{"compound": "Pd2PtAl2", "space_group": "Cmc21", "method": "DFT-r2SCAN", "electronic density of states at the Fermi level N(E_F) [per eV per atom]": 0.30}
{"compound": "Cs2RbPuO5", "space_group": "Immm", "method": "DFT-r2SCAN", "c-axis hole effective mass [m0]": 1.6, "hole effective mass along the a axis [m0]": 5.1, "m*_h,b [m0]": 8.9}